First-principles data

O-O-bond-conserving cleavage of the Si-N bond of Si(NHSiH3)F2-NHSiH3 by anionic HO2⁻ in water (cluster model of silicon nitride), extra explicit waters: 3, etchant: 1 M, mechanism: associative by ωB97M-V/C-PCM//B3LYP-D4 (remark: this method missed its lab check; the change with temperature is unreliable; ωB97M-V's Si-N barriers are far below those from measured etch rates) -> lg(k/s⁻¹) per bond from Eyring theory at 80 °C and c(etchant) = 1 mol/L 5.5
the aqueous cleavage of the Si-N bond of Si(OH)3-NHSi(OH)3 (a cluster model of silicon nitride) by H2F3⁻, 3 further explicit waters, etchant at 1 mol/L, associative path by ωB97M-V/C-PCM//B3LYP-D4 (remark: this method missed its lab check; the change with temperature is unreliable; ωB97M-V's Si-N barriers are far below those from measured etch rates) -> lg(k/s⁻¹) per bond from Eyring theory at 80 °C and c(etchant) = 1 mol/L 5.0
solution-phase oxidation by ClO⁻ of the Ge–Si linkage in GeH(OH)2–SiH3 (a cluster mimicking SiGe, with water as solvent), explicit solvation by 3 extra waters, 1 molar etchant, oxidation in more than one elementary step by PBE0-D3(BJ)/SMD//B3LYP-D4 (remark: this method missed its lab check; the change with temperature is unreliable; only the oxidant's O transfer was searched, and its Cl transfer may be much faster; ωB97M-V's barriers for Ge and SiGe are far above those from measured etch rates) -> lg(k/s⁻¹) per bond from Eyring theory at 80 °C and c(etchant) = 1 mol/L 5.5
neutral-water cleavage of the Si-Si bond in Si(OH)3-Si(OH)3, a cluster model for silicon, in the aqueous phase, microsolvated by 3 additional waters, in pure water, associative channel by ωB97M-V/C-PCM//B3LYP-D4 (remark: this method missed its lab check; the change with temperature is unreliable) -> log10(k_Eyring/s⁻¹) per bond at 80 °C in pure water -5.9, log10(k_Eyring/s⁻¹) per bond at 160 °C in pure water -4.3
aqueous-phase reaction of H2O with Si(SiH3)(OH)2-SiH3 (Si cluster model) that breaks the Si-Si bond, without additional explicit water molecules, etchant 1 mol L⁻¹, direct path (no adduct) by ωB97M-V/C-PCM//B3LYP-D4 (remark: this method missed its lab check; the change with temperature is unreliable) -> log10(k_Eyring/s⁻¹) per bond at 80 °C in pure water -8.4, log10(k_Eyring/s⁻¹) per bond at 160 °C in pure water -5.3
aqueous reaction Si(OH)2F-OH + H3O⁺ (acid hydrolysis of the Si-O bond), extra explicit waters: 3, etchant: 1 M, mechanism: associative by ωB97M-V/C-PCM//B3LYP-D4 (remark: this method missed its lab check; the change with temperature is unreliable; probably too high, as the hydronium must stay beside the bond) -> lg(k/s⁻¹) per bond from Eyring theory at 80 °C and c(etchant) = 1 mol/L 0.0, lg(k/s⁻¹) per bond from Eyring theory at 160 °C and c(etchant) = 1 mol/L 0.4
OH⁻-induced splitting of Si(GeH3)(OH)2-GeH3 (SiGe model cluster) at its Si–Ge bond under aqueous conditions, extra explicit waters: 2, etchant: 1 M, mechanism: associative by LC-ωPBE-D3(BJ)/SMD//B3LYP-D4 (remark: this method missed its lab check; the change with temperature is unreliable; ωB97M-V's barriers for Ge and SiGe are far above those from measured etch rates) -> lg(k/s⁻¹) per bond from Eyring theory at 80 °C and c(etchant) = 1 mol/L 4.8
oxidation of the Ge–Ge bond in the germanium cluster model Ge(GeH3)(OH)F–GeH3 by peracetic acid in aqueous solution, explicit solvation by 3 extra waters, 1 molar etchant, oxidation in more than one elementary step by PBE0-D3(BJ)/SMD//B3LYP-D4 (remark: this method missed its lab check; the change with temperature is unreliable; B3LYP-D4 and ωB97M-V disagree, so the saddle may be misplaced; ωB97M-V's barriers for Ge and SiGe are far above those from measured etch rates) -> lg(k/s⁻¹) per bond from Eyring theory at 80 °C and c(etchant) = 1 mol/L -1.4
NH2O⁻-induced splitting of GeH3-SiH3 (SiGe model cluster) at its Ge–Si bond under aqueous conditions, direct mechanism with no adduct intermediate, 3 additional explicit waters, etchant concentration 1 mol/L by PBE0-D3(BJ)/SMD//B3LYP-D4 (remark: this method missed its lab check; the change with temperature is unreliable; ωB97M-V's barriers for Ge and SiGe are far above those from measured etch rates) -> lg(k/s⁻¹) per bond from Eyring theory at 80 °C and c(etchant) = 1 mol/L -6.5
the aqueous cleavage of the Si-O bond of Si(NH2)(OH)2-OSiH3 (a cluster model of silicon oxynitride) by water (helped by H3PO4), 3 further explicit waters, etchant at 1 mol/L, associative path by PBE0-D3(BJ)/SMD//B3LYP-D4 (remark: this method missed its lab check; the change with temperature is unreliable; probably overstates the barrier, as another protonated group would leave first; rough, as its top isn't a saddle) -> lg(k/s⁻¹) per bond from Eyring theory at 80 °C and c(etchant) = 1 mol/L 4.8, lg(k/s⁻¹) per bond from Eyring theory at 160 °C and c(etchant) = 1 mol/L 5.9
the aqueous cleavage of the Si-O bond of SiF3-OSiH3 (a cluster model of SiO2) by acid hydrolysis with H3O⁺, no further explicit waters, etchant at 1 mol/L, associative path by r2SCAN-D4/SMD//B3LYP-D4 (remark: this method missed its lab check; the change with temperature is unreliable; with so few waters the barrier may be far off) -> lg(k/s⁻¹) per bond from Eyring theory at 80 °C and c(etchant) = 1 mol/L -4.6, lg(k/s⁻¹) per bond from Eyring theory at 160 °C and c(etchant) = 1 mol/L -2.5
aqueous cleavage of the Si-H bond of SiH(NH2)2-H (a cluster model of hydrogen-rich nitride or polysilazane) by F⁻, extra explicit waters: 3, etchant: 1 M, mechanism: associative by PBE0-D3(BJ)/SMD//B3LYP-D4 (remark: this method missed its lab check; the change with temperature is unreliable) -> lg(k/s⁻¹) per bond from Eyring theory at 80 °C and c(etchant) = 1 mol/L -0.5
the aqueous cleavage of the Si-N bond of Si(NH2)2(OH)-NHSiH3 (a cluster model of silicon nitride) by acid hydrolysis with H3O⁺, 6 further explicit waters, etchant at 1 mol/L, associative path by PBE0-D3(BJ)/SMD//B3LYP-D4 (remark: this method missed its lab check; the change with temperature is unreliable; probably overstates the barrier, as another protonated group would leave first; ωB97M-V's Si-N barriers are far below those from measured etch rates) -> lg(k/s⁻¹) per bond from Eyring theory at 80 °C and c(etchant) = 1 mol/L 4.1, lg(k/s⁻¹) per bond from Eyring theory at 160 °C and c(etchant) = 1 mol/L 5.8
the aqueous cleavage of the Si-H bond of Si(SiH3)3-H (a cluster model of silicon) by HF, no further explicit waters, etchant at 1 mol/L, direct path with no adduct by r2SCAN-D4/SMD//B3LYP-D4 (remark: this method missed its lab check; the change with temperature is unreliable) -> lg(k/s⁻¹) per bond from Eyring theory at 80 °C and c(etchant) = 1 mol/L -12.1
the aqueous cleavage of the Ga-N bond of GaCl2(H2O)-NHGa(OH)2(H2O) (a cluster model of GaN) by acid hydrolysis with H3O⁺, 3 further explicit waters, etchant at 1 mol/L, hydrolysis by LC-ωPBE-D3(BJ)/SMD//B3LYP-D4 (remark: this method missed its lab check; the change with temperature is unreliable; the metal has fewer neighbors than in many solids, so may react far more easily than its film; the metal may hold too few waters; ωB97M-V's barriers on metals are below measured ones; forms with a further bridge, which can be much lower, were left out) -> lg(k/s⁻¹) per bond from Eyring theory at 80 °C and c(etchant) = 1 mol/L 0.4, lg(k/s⁻¹) per bond from Eyring theory at 160 °C and c(etchant) = 1 mol/L 0.6
aq. HO2⁻ oxidation of SiF3-SiH2SiH3 (Si-Si bond, Si cluster model), explicit solvation by 3 extra waters, 1 molar etchant, oxidation in more than one elementary step by LC-ωPBE-D3(BJ)/SMD//B3LYP-D4 (remark: this method missed its lab check; the change with temperature is unreliable; another path, with a much lower barrier, may be taken instead) -> lg(k/s⁻¹) per bond from Eyring theory at 80 °C and c(etchant) = 1 mol/L 2.5